We ran GGA-PBEsol on orthorhombic BaCdCu2O4 (space group Cmmm, orthorhombic) and found that its V/N is 15.6 Å³ per atom.
We ran PET-MAD-S 1.6 (machine-learned potential) on rhombohedral Cd2Zn3Se2Te3 (space group R3m, rhombohedral) and found that its lowest ω_opt(Γ) (< 0 if imaginary) is 25.50 cm⁻¹, its lattice thermal conductivity (κxx + κyy + κzz)/3 at 300 K is 3.908 W m-1 K-1, its lattice thermal conductivity perpendicular to the c axis at 300 K is 4.423 W m-1 K-1 and its lattice thermal conductivity (κxx + κyy + κzz)/3 at 300 K with one isotope per element is 3.981 W m-1 K-1.